Computed values

GdPt₂In, thin (10-10)-oriented layer, about 8 Å thick, with Y for the outermost Gd by DFT (r2SCAN) => spin polarisation in the vicinity of the Fermi level 3.00 %, maximum atom-resolved spin moment 6.807 μB
silver zinc tin sulfide (Ag₂ZnSnS₄) [No. 82], Pb_{Sn}, 1 in 4 by DFT (r2SCAN) => calculated largest gap near EF 0.566 eV, calculated energy gap between occupied and unoccupied states 0.516 eV
Zr₂NbTe₆ [No. 12], ultrathin sheet, 1 layer by HISS => electron work function 4.88 eV
MgPd₂Cu [No. 225] by DFT (r2SCAN) => average DOS within approximately ±0.2 eV of the Fermi level 0.170 states/eV per atom, average Fermi velocity 10.13 10⁵ m/s
Ru5Rh [R32], neutral Rh vacancy, 24-atom cell, Ru-rich by hybrid DFT (HSE06) (remark: doubtful: it includes the strain energy of another functional's geometry) => E_form 3.23 eV
Fe₂Al, thin (0001)-oriented layer, about 10 Å thick ({111} on the underlying cubic axes), with Co for the outermost Fe by DFT (r2SCAN) => average DOS within approximately ±0.2 eV of the Fermi level 0.557 states/eV per atom, spin polarisation in the vicinity of the Fermi level -17.98 %, maximum atom-resolved spin moment 2.634 μB
Cs₂CdNiF₆ [No. 225] by PBEsol+DMFT (remark: not the ground state) => largest persistent d-electron local moment in the paramagnet 1.933 μB, maximum equal-time d-shell moment 1.950 μB
LaPdZnGe₂ [No. 119], Vac_{Ge}⁰, 25-atom cell, from the pure elements by DFT (PBEsol) => E_form 1.81 eV
Mg₄Au₂Sn [No. 166], (0001) surface plane, 7.7 Å film by DFT (r2SCAN) => mean nearest-neighbour (NN) spacing 2.826 Å, height difference between the highest and lowest nuclei in the film 6.005 Å, minimum atomic pair distance r_min 2.791 Å
Li₃Hg₂In₃SeS₇ [No. 1] by HISS => CBM effective mass 0.24 m_0
CsLiPbSe₂ [No. 12] by PBEsol+D3 (remark: doubtful: it includes the strain energy of another functional's geometry) => formation energy from the elements -0.91 eV/atom
YHfIr2 [P4/mmm] by hybrid DFT (HSE06) (remark: doubtful: it includes the strain energy of another functional's geometry) => formation energy from the elements -1.07 eV/atom
tin(II) bromide (SnBr₂) [No. 62], Brᵢ⁰, 24-atom cell, Sn-rich by rev-vdW-DF2 => E_form 2.69 eV
Ca₂SiTeSe₃ [No. 38] by DFT (PBEsol) => isotropic shear modulus μ (Hill approximation) 23.52 GPa, Young's modulus E in the Hill approximation 58.87 GPa, Poisson's ratio (Hill) 0.251, longitudinal wave speed cL in a polycrystal 4.171 km/s, vt (polycrystal) 2.404 km/s, Debye temperature ΘD from the average sound velocity 263.1 K
Ba₃Pt₇Ga₂ [No. 12] by MACE-MPA-0 (machine-learned potential) => bulk modulus 98 GPa
Sc₄PdGa₃ [No. 123], (110) surface plane, 11.7 Å film by DFT (r2SCAN) => surface energy γ 1.29 J/m2